## oxygen transfer to the surface (MoOBr* → MoBr* + O*) on Si-terminated Mo3Si(110) with an initial Si adatom density of 17.7 nm⁻², 1.35 nm² cell
optB88-vdW//rev-vdW-DF2 results
remark: the same calculation in rev-vdW-DF2 missed its lab check on clean surfaces' barriers; the saddle has no imaginary mode on a rigid slab; the search may have missed a lower arrangement of the layer
change in transition-state energy from the clean surface, with both energies relative to the gas: -0.34 eV

## the reaction Ti(N(CH3)2)2Cl2* → Ti(CH3NCH2)(N(CH3)2)Cl2* + H* on Si-terminated C54-TiSi2(111) precovered with 8.8 Cl per nm², 1.36 nm² cell
r²SCAN+rVV10//rev-vdW-DF2 results
remark: the same calculation in rev-vdW-DF2 missed its lab check on clean surfaces' barriers; the barrier may be too high, as the path starts above the reactants' lowest state; the surface itself rearranges; counts from the reactant's rearranged layer; the top may be too high, as its layer is in a higher form than the reactant's; the search may have missed a lower arrangement of the layer; may include a further rebuilding of the surface; it binds differently on the clean surface
change in transition-state energy from the clean surface, with both energies relative to the gas: 1.67 eV

## RuO4(ads) → RuO3(ads) + O(ads) on Ru(0001) at a CH3 precoverage of 5.9 nm⁻², 1.02 nm² cell
RPBE//rev-vdW-DF2 results
remark: the clean surface's value is doubtful; the top lies below the separated reactants or products
change in transition-state energy from the clean surface, with both energies relative to the gas: 1.07 eV

## the reaction N2H4* → 2 NH2* on Ir(111) precovered with 1.9 (Cp) per nm², 1.61 nm² cell
rev-vdW-DF2 results
remark: this method missed its lab check on clean surfaces' barriers; the layer has a lower arrangement that the search missed; the clean surface's cell may differ in width
change in transition-state energy from the clean surface, with both energies relative to the gas: 0.48 eV

## MoCl4* + Al* → MoCl3* + AlCl* over Mo(110) at an Al precoverage of 14.3 per nm², 1.12 nm² cell
r²SCAN+rVV10//rev-vdW-DF2 results
remark: the same calculation in rev-vdW-DF2 missed its lab check on clean surfaces' barriers; the clean surface's value is doubtful; the barrier may be too low, as DFT didn't follow the whole path
change in transition-state energy from the clean surface, with both energies relative to the gas: 2.65 eV

## reaction SiH3Cl* → SiH2Cl* + H* on Si-terminated MnP-type RhSi(011) (axes b < a < c) precovered with 4.4 CH2CHCH2 per nm², 1.58 nm² cell
RPBE//rev-vdW-DF2 results
remark: the layer rearranges into a higher form than its reference, and a lower one may exist; DFT didn't follow the whole path; it binds differently on the clean surface
change in transition-state energy from the clean surface, with both energies relative to the gas: 1.28 eV

## dissociation of adsorbed Al(CH3)2Cl into adsorbed Al(CH3)2 and Cl on Al/Rh-terminated RhAl(110) with 11.9 preadsorbed F atoms per nm², 1.01 nm² cell
optB88-vdW//rev-vdW-DF2 results
remark: the same calculation in rev-vdW-DF2 missed its lab check on clean surfaces' barriers; the layer has a lower arrangement that the search missed; the surface itself rearranges; may include a further rebuilding of the surface; it binds differently on the clean surface
change in transition-state energy from the clean surface, with both energies relative to the gas: -0.22 eV

## reaction Ru(acac)2(CO)2* → Ru(CH3C(O)CC(CH3)O)(acac)(CO)2* + H* on Al-terminated RuAl(100) precovered with 1.9 acac per nm², 1.61 nm² cell, acac: acetylacetonate
optB88-vdW//rev-vdW-DF2 results
remark: the same calculation in rev-vdW-DF2 missed its lab check on clean surfaces' barriers
change in transition-state energy from the clean surface, with both energies relative to the gas: -0.28 eV

## reaction Pt(CH3)3(Cp)* → Pt(cyclo[CCHCHCHCH])(CH3)3* + H* on Si-terminated PtSi(011) (axes b < a < c) precovered with 17.7 Pt per nm², 1.58 nm² cell
RPBE//rev-vdW-DF2 results
remark: the surface itself rearranges; the clean surface was searched harder than the layer; it binds differently on the clean surface
change in transition-state energy from the clean surface, with both energies relative to the gas: -0.20 eV

## SiH3N(CH3)2* → SiH2N(CH3)2* + H* on the Si-terminated NiSi2(111) surface with 1.7 PF3/nm² preadsorbed, 1.15 nm² cell
r²SCAN+rVV10//rev-vdW-DF2 results
remark: the same calculation in rev-vdW-DF2 missed its lab check on clean surfaces' barriers; the barrier may be too high, as the path starts above the reactants' lowest state; the saddle has no imaginary mode on a rigid slab
change in transition-state energy from the clean surface, with both energies relative to the gas: -0.10 eV

## Co(CO)3(NO)* → Co(CO)3* + NO* on Co-precovered, Si-terminated CoSi2(111) (5.4 Co/nm²), 1.12 nm² cell
RPBE//rev-vdW-DF2 results
remark: the clean surface's value is doubtful; it binds differently on the clean surface
change in transition-state energy from the clean surface, with both energies relative to the gas: -1.71 eV

## reaction Rh(acac)(cod)* → Rh(acac)* + cod* on Rh(111) precovered with 7.6 O per nm², 1.57 nm² cell, acac: acetylacetonate, cod: 1,5-cyclooctadiene
r²SCAN+rVV10//rev-vdW-DF2 results
remark: the same calculation in rev-vdW-DF2 missed its lab check on clean surfaces' barriers; the layer has a lower arrangement that the search missed; the layer rearranges into a higher form than its reference, and a lower one may exist; the search may have missed a lower arrangement of the layer; the clean surface's value is doubtful; only an estimate, as no saddle converged; the slab's lower magnetic state isn't used
change in transition-state energy from the clean surface, with both energies relative to the gas: 1.08 eV

## elementary step SiH3Cl* → SiH2Cl* + H* on tetragonal WSi2(112) (Si termination) with CH3 pre-adsorbed at 4.8 per nm², 1.24 nm² cell
r²SCAN+rVV10//rev-vdW-DF2 results
remark: the same calculation in rev-vdW-DF2 missed its lab check on clean surfaces' barriers; the surface itself rearranges; the layer rearranges into a higher form than its reference, and a lower one may exist; the clean surface's value is doubtful; it binds differently on the clean surface
change in transition-state energy from the clean surface, with both energies relative to the gas: 1.21 eV

## the reaction SiH4* → SiH3* + H* on Si-terminated TaSi2(10-12) precovered with 19.6 F per nm², 1.53 nm² cell
RPBE//rev-vdW-DF2 results
remark: the layer has a lower arrangement that the search missed; the surface itself rearranges; may include a further rebuilding of the surface; only an estimate, as no saddle converged; a reactant or product has no intact minimum; it binds differently on the clean surface
change in transition-state energy from the clean surface, with both energies relative to the gas: 3.10 eV

## dissociation of adsorbed SiH3N(CH3)2 into adsorbed SiH2N(CH3)2 and H on Co/Si-terminated CoSi(100) with 8.5 preadsorbed Cl atoms per nm², 1.17 nm² cell
RPBE//rev-vdW-DF2 results
remark: the surface itself rearranges; the layer rearranges into a higher form than its reference, and a lower one may exist; it binds differently on the clean surface
change in transition-state energy from the clean surface, with both energies relative to the gas: 2.54 eV

## reaction Ni(iPr-dad)2* → Ni(CH3CH(CH3)NCHCHNC(CH3)CH3)(iPr-dad)* + H* on Ni/Si-terminated NiSi(111) precovered with 2.6 Si per nm², 1.54 nm² cell, iPr-dad: 1,4-diisopropyl-1,4-diazabutadiene
RPBE//rev-vdW-DF2 results
remark: DFT didn't follow the whole path; it binds differently on the clean surface
change in transition-state energy from the clean surface, with both energies relative to the gas: 0.59 eV